First-principles data

LDA run on Hf4S2Se3Te3 (P3m1) (remark: doubtful) finished: D(E) averaged from about 0.4 eV below to about 0.4 eV above EF = 0.181 states/eV per atom